Calculated properties

At the HSE level, monoclinic Pt$_2$K$_2$RbCsTe$_4$ (space group C2, No. 5) (under biaxial strain of -1% in the (010) plane) shows a longest Pt bond length in the first coordination shell of 2.646 Å and a strain perpendicular to the (010) plane of 0.527 %.

According to r²SCAN, V3RhPt4 (space group Amm2) has a longest Pt bond length in the first coordination shell of 2.810 Å.